With HSE, we obtain for Hf2TeSe [Pc, no. 7] a heat of formation of -1.00 eV/atom.
With MACE-MPA-0 (machine-learned potential), we obtain for Pt8Pd2ZnHg [I4/mmm] a heat of formation of -0.07 eV/atom.
Calculations on TiNi2 [Fd-3m, no. 227] with GGA-PBEsol yield a heat of formation of -0.39 eV/atom.
Calculations on DyNi4Sn [Cmmm] with PET-OMat-S (machine-learned potential) yield a heat of formation of -0.39 eV/atom.
Calculations on Rb2AgBr3Cl [Amm2] with HSE yield a heat of formation of -1.27 eV/atom.
With GGA-PBEsol, we obtain for CaAlSi [Cmcm, no. 63] a heat of formation of -0.38 eV/atom.
Calculations on BeZn3Se3Te [Pmm2] with PET-OMAD-S (machine-learned potential) yield a heat of formation of -0.59 eV/atom.
With GGA-PBEsol, we obtain for SrPdAg [P-6m2, no. 187] a heat of formation of -0.34 eV/atom.
With r²SCAN, we obtain for RhCu7 [P4/mmm] a heat of formation of 0.01 eV/atom.
Calculations on Ti2TaAl5 [Pmmm, no. 47] with r²SCAN yield a heat of formation of -0.42 eV/atom.
Calculations on CaIn3 [Pm-3m, no. 221] with PBEsol+D3(BJ) yield a heat of formation of -0.42 eV/atom.
With r²SCAN, we obtain for TiPdNiAu [I-4m2, no. 119] a heat of formation of -0.46 eV/atom.
With DFT-LDA, we obtain for Ta2AuMg [P4/mmm] a heat of formation of 0.18 eV/atom.
With DFT-LDA, we obtain for AgZn2AlSe2S2 [Fmm2, no. 42] a heat of formation of -0.70 eV/atom.
With rVV10, we obtain for SnAs4Se7 [P-3m1] a heat of formation of -0.15 eV/atom.
Calculations on Sc4BiSb3 [Cmmm, no. 65] with GGA-PBEsol yield a heat of formation of -0.92 eV/atom.
With r²SCAN, we obtain for SbInSe2 [Cm, no. 8] a heat of formation of -0.30 eV/atom.
With MACE-MPA-0 (machine-learned potential), we obtain for Cu2ZnSnS2TeSe [Cm] a heat of formation of -0.37 eV/atom.
Calculations on Ca2AgCuAs2 [P-6m2] with SevenNet-0 (machine-learned potential) yield a heat of formation of -0.77 eV/atom.
With MS2, we obtain for CaNiPdSi2 [I-4m2, no. 119] (remark: doubtful: it includes the strain energy of another functional's geometry) a heat of formation of -0.56 eV/atom.
With HSE, we obtain for VTiWSi6 [P2, no. 3] (remark: doubtful: it includes the strain energy of another functional's geometry) a heat of formation of -0.49 eV/atom.
With r2SCAN+D3(BJ), we obtain for Be2PdO4 [Cmmm] a heat of formation of -1.38 eV/atom.
Calculations on Ni4CuAgAl2 [Cmmm] with HSE yield a heat of formation of -0.28 eV/atom.
Calculations on TiPtS2Se2 [C2/m, no. 12] with r²SCAN (remark: doubtful: it includes the strain energy of another functional's geometry) yield a heat of formation of -0.84 eV/atom.
Calculations on Pb2AlTaO6 [Fm-3m] with revTPSS yield a heat of formation of -2.25 eV/atom.
Calculations on β-copper aluminum dioxide with optPBE-vdW yield a heat of formation of -2.12 eV/atom.
Calculations on KLiTlTaSe4 [I222, no. 23] with TM yield a heat of formation of -0.90 eV/atom.
With r²SCAN, we obtain for Mg2Sn2P3Sb [C2] a heat of formation of -0.34 eV/atom.
With GGA-PBEsol, we obtain for AgAu2Cu9 [P-3m1] a heat of formation of 0.00 eV/atom.
Calculations on Ca2RhAgN [P4/mmm, no. 123] with r2SCAN+D3(BJ)-ATM yield a heat of formation of -0.63 eV/atom.
With r²SCAN, we obtain for Zr3ON [R-3, no. 148] a heat of formation of -1.96 eV/atom.
Calculations on CaTiIr2Ge [I-4m2, no. 119] with GGA-PBEsol yield a heat of formation of -0.65 eV/atom.